DFT results

ωB97M-V//ωB97X-D3(BJ) predicts that the gas-phase dissociation Mo(tBu)F5 → MoF5 + tBu (remark: not checked against measurements) has a bond dissociation energy at 0 K of 0.88 eV. transition-state theory on RPBE//r2SCAN+rVV10 gives the etch step NF3(g) → F (on 2 Hf) + NF2 (on 1 Hf) (NF3 breaking its N-F bond) on clean (001)-oriented slab of monoclinic HfO2 (surface unit cell of 1.06 nm²) (remark: not checked against measurements; the surface is metastable, as it has a lower form) a log10 of the rate of crossing the barrier in s⁻¹ (from the gas at 1 Torr, per free site, 25 °C) of -5.5, a log10 of the rate of crossing the barrier in s⁻¹ (from the gas at 1 Torr, per free site, 250 °C) of -2.3 and a log10 of the rate of crossing the barrier in s⁻¹ (from the gas at 1 Torr, per free site, 600 °C) of -0.3. transition-state theory on r2SCAN+rVV10 gives the reaction Hf(MeCp)2Me(OMe) → Hf(MeCp)2(OMe)* + Me* (Hf(MeCp)2Me(OMe) = methoxo(methyl)bis(methylcyclopentadienyl)hafnium) on bare cubic TaN(100), distorted (at a gas pressure of 10 Pa, in a 1.54 nm² simulation cell) (remark: this method missed its lab check on sticking probabilities; a structure isn't fully relaxed; its electronic state is in doubt; no saddle was found; the ideal slab's distortion is peculiar to this cell) a log10 of the forward rate per site in s⁻¹, ignoring the reverse reaction (250 °C) of 4.1. scalar-relativistic r2SCAN predicts that an isolated system of one neutral titanium atom and one neutral selenium atom (zero of energy at infinitely separated atoms, lowest electronic state obtained) (remark: not checked against measurements; r2SCAN's free Ti atom has a configuration that isn't the lowest in CCSD(T)) has an interaction energy (1.5 Å apart) of 10.00 eV, an interaction energy (1.6 Å apart) of 4.530 eV, an interaction energy (1.8 Å apart) of -1.579 eV and an interaction energy (2 Å apart) of -3.986 eV. HSE06 (relaxed in HSE06) predicts that H interstitial in amorphous In-Ga-O (In:Ga = 2:1) (Δμ = 0 relative to ½H2, EF = CBM, sample 7 with 180 atoms) (remark: a learned potential made the glass; the activation energy is too high, to judge by measurements) has a lowest formation energy plus long-range migration barrier (charge +1) of 0.04 eV. rev-vdW-DF2 gives the reaction AlH2(Cp)* → AlH(Cp)* + H* on Al/Ir-terminated IrAl(110) (remark: this method missed its lab check; a bond is so stretched that an adsorbate may be little more than its pieces; the saddle has no imaginary mode on a rigid slab) an activation barrier from the adsorbed reactant of 0.24 eV. r2SCAN+rVV10 predicts that Pt_Te point defect in suspended monolayer 2H-MoTe2 (remark: not checked against measurements) has a formation energy when neutral (from fcc Pt and solid Te) of 2.42 eV. DD-PBE0 gives N on O's site in amorphous InGaZnO4 of low density (4.75 g/cm³) (at an O site originally bonded to Ga at 1.82 Å, In at 2.06 Å, In at 2.11 Å) (remark: a learned potential made the glass; not checked against measurements, and a related check on crystals missed; one site in one model) a reaction energy of filling the O vacancy (negative if favourable) (from ½N2, charge 0 when empty and -1 when filled, Fermi level at the conduction band minimum) of 0.30 eV and a reaction energy of filling the O vacancy (negative if favourable) (from ½N2, charge +2 when empty and -1 when filled, Fermi level at the conduction band minimum) of -1.30 eV. HSE06 gives H adatom on freestanding monolayer 1T-SnS2 (remark: such sites, shapes and spins missed their lab check) a height of the H atom above the sheet's outer atomic plane (charge 0) of 0.90 Å, a Bader charge of the H atom (charge 0) of 0.05 e, a net spin moment (charge -1) of 0.0 μB, a distance from the H atom to its nearest neighbour, S (charge -1) of 1.37 Å, a height of the H atom above the sheet's outer atomic plane (charge -1) of 0.74 Å and a Bader charge of the H atom (charge -1) of 0.02 e. HSE06 gives Al0.75Sc0.25N (wurtzite), La content 8.33% of cation sites (fully relaxed, single Al32Sc12La4N48 SQS) (remark: the same calculation in r2SCAN+rVV10 missed its lab check) an optical permittivity perpendicular to c of 4.99 and an optical permittivity along c of 5.12. r²SCAN predicts that an In atom (bonded to 5 O at 2.06 to 2.22 Å) in amorphous In-Ga-Zn oxide (In:Ga:Zn = 3:1:2) (defect-free, quenched sample 6) (remark: such values missed their lab check, which had only other elements; a learned potential made the glass) has a quadrupole coupling C_Q of ¹¹⁵In of -115 MHz and a field-gradient asymmetry η of 0.64. HSE06+rVV10 on r2SCAN+rVV10 geometries predicts that one Mo atom on a free-standing 1H-WSe2 sheet with an isolated W vacancy (remark: not checked against measurements; a trap on the path costs more to leave; from below, a trap on the path costs more to leave; leaving the opening costs more; this method shows no barrier at that structure) has a barrier to pass through the sheet from where it lands (from above) of -0.04 eV and a barrier to pass through the sheet from where it lands (from below) of -0.03 eV. optB88-vdW//rev-vdW-DF2 gives TiBr2 adsorbed on Si-terminated C49-TiSi2(021) (axes a < c < b) (remark: the same calculation in rev-vdW-DF2 missed its lab check) a formation energy (against Ti(s), HBr(g) and H2(g)) of -4.06 eV. r²SCAN gives an In atom (with a share of the trapped electrons; neighbours O at 2.11, 2.14, 2.26 and 2.46 Å; nearest metal In at 2.83 Å; 1.69 Å from the defect) at an O vacancy holding one H (charge -1; as H on metal; the missing O was bonded to 3 In and 1 Zn; nearest metals In at 1.7 Å, In at 2.3 Å, In at 2.5 Å, In at 2.5 Å and Zn at 3.5 Å) in amorphous In-Zn-O with In:Zn = 1:1 (remark: a learned potential made the glass; it may ionize in a larger cell; metals trap two of the electrons, and in HSE06 such forms are almost never as stable as charge +1) a gain of s electrons in the atom's sphere (relative to the same atom without the defect) of 0.16. r2SCAN+rVV10//rev-vdW-DF2 predicts that the dissociation of adsorbed CH3CH2OH into adsorbed CH3CHOH and H on F-precovered Mo(110) (10.7 F atoms per nm²) (1.12 nm² surface supercell) (remark: the same calculation in rev-vdW-DF2 missed its lab check on clean surfaces' barriers; the layer has a lower arrangement that the search missed; the barrier may be too high, as the path starts above the reactants' lowest state; the layer rearranges into a higher form than its reference, and a lower one may exist) has an activation barrier from the adsorbed reactant of 1.15 eV and an energy of the transition state less that on the clean surface, both relative to the gas of 0.23 eV. r²SCAN gives Sn_Rh at the (111) intrinsic stacking fault in cubic Rh in Fm-3m, cubic a Bader charge of Sn (on the site nearest the fault plane) of 0.90 e, a distance from Sn to its nearest atom (on the site nearest the fault plane) of 2.728 Å, a Bader charge of Sn (far from the fault) of 0.90 e, a distance from Sn to its nearest atom (far from the fault) of 2.724 Å and a relaxation volume (far from the fault) of 5.4 Å³. RPBE on r2SCAN geometries gives a sodium substitutional on zirconium in cubic NZr in Fm-3m, cubic (chemical potentials bounded by the elemental phases or spontaneous vacancy formation, competing compounds not considered) (remark: not checked against measurements) a solution energy (Zr-rich, Na from bulk Na) of 1.62 eV and a solution energy (N-rich, Na from bulk Na) of -0.35 eV. r²SCAN predicts that the intrinsic stacking fault (ISF) on (111) in cubic C in Fd-3m, cubic (2% in-plane biaxial compression, periodic images 47 Å apart) (remark: not checked against measurements; a shift away from the gap comes only from the repetition) has a theoretical band gap narrowing of 0.008 eV, a valence band edge relative to the perfect crystal's of 0.046 eV and a conduction band edge relative to the perfect crystal's of 0.038 eV. r2SCAN+rVV10 predicts that wurtzite GaN with Lu on 8.33% of the cation sites (stress-free, one quasi-random Ga44Lu4N48 cell) has a density of 6.569 g/cm³, an effective polar phonon frequency (perpendicular to c) of 544 cm-1 and an effective polar phonon frequency (along c) of 510 cm-1. r²SCAN gives H_{i} diffusion in zincite (OZn) (path: the lowest for long-range travel, charge +1) (remark: a rival form or path lies close; not checked against measurements) a lowest principal value of the saddle's elastic dipole less the ground state's orientation average (positive if it expands the crystal) of -10.3 eV, a middle principal value of the saddle's elastic dipole less the ground state's orientation average (positive if it expands the crystal) of -3.0 eV and a highest principal value of the saddle's elastic dipole less the ground state's orientation average (positive if it expands the crystal) of -0.9 eV. PBE0-D3(BJ)//ωB97X-D3(BJ) predicts that the reaction InH3(CO)(g) + e⁻ → InH2(CO)(g) + H⁻(g) (remark: not checked against measurements) has a thermochemical threshold energy at 0 K of 2.34 eV. r2SCAN on r2SCAN+rVV10 geometries predicts that an N atom (in NH2; bonded to 2 H, and to 2 Ir of the surface; one of 2 alike) of the adsorbed product of the step N2H4 → NH2* + NH2* (N2H4 dissociates at its N-N bond) on pristine iridium (111) substrate (surface concentration Γ = 0.98 nm⁻²) (remark: the product may have lower forms) has a Bader charge of N (ground state) of -1.09 e, a Bader charge of N (with the core hole, counting its charge) of -1.18 e and an adsorbate's gain of Bader electrons with the core hole (which overstates the charge transfer) of 0.71. HSE06 (partly with r2SCAN force constants) + T-matrix and Boltzmann transport gives a scandium substitutional on silicon in 4H-CSi (4H polytype, quasicubic silicon site, -1 charge state, defect density 1 × 10²⁰ cm⁻³, without phonon-electron scattering, orientational average) (remark: the same calculation in r2SCAN missed its lab check on dopants that give free carriers; the defect's scattering is probably a little low; from a small supercell, whose images affect the defect strongly) a lattice thermal conductivity at 300 K (free paths limited by boundaries to 20 nm) of 26.5 W/(m K), a lattice thermal conductivity at 300 K (free paths limited by boundaries to 100 nm) of 57.9 W/(m K) and a lattice thermal conductivity at 300 K (free paths limited by boundaries to 1000 nm) of 106 W/(m K). rev-vdW-DF2//r2SCAN+rVV10 gives the reaction N-H* + Hf(NEtMe)4 → N-Hf(NEtMe)3* + HNEtMe (first ligand exchange) on Si(100)-(2×1) with each dimer carrying NH2 on one atom and H on the other, NH2 always on the same side of the row (surface cell area 1.18 nm²) (remark: r2SCAN+rVV10 missed its lab check on barriers) an overall barrier (largest rise from any state to a later one, desorption included) of 0.39 eV.